First-principles data

| Formula | Space group | Functional | Nearest neighbours (Au–In) [Å] | Nearest neighbours (Au–Al) [Å] | Nearest neighbours (Sr–Au) [Å] |
|---|---|---|---|---|---|
| rhombohedral Al1 Au4 In2 Sr1 | R-3m | r²SCAN | 2.71 | 2.73 | 3.35 |